With transition-state theory on r²SCAN+rVV10, we obtain for the reaction O-[C4H12NSi]* + Hf(NMe2)4 → O-Hf(NMe2)3* + [C4H12NSi]NMe2 (Hf(NMe2)4 = tetrakis(dimethylamido)hafnium) at a full inhibitor layer of bis(dimethylamino)dimethylsilane (bound by SiMe2(NMe2)2 + H* → SiC4H12N* + C2H7N; 1.7 per nm²) on amorphous HfO2 with 6.7 OH per nm² (1.19 nm² cell, gas at 10 Pa) (remark: not checked against measurements; a higher saddle may lie on the way; an unconfirmed saddle; one patch of a glass that a learned potential made; other bonds change too; with estimated vibrations) a log10(ν / s⁻¹) of the reaction out of the adsorbed state at 250 °C of 8.3 and a log10 k_fwd (k_fwd in s⁻¹, adsorbed reactant) at 250 °C of -8.2.